First-principles data

According to vdW-DF-C09, K$_3$BiTe$_4$ in I$\bar{4}$3m has a calculated E$_{gap}$ of 0.0 eV.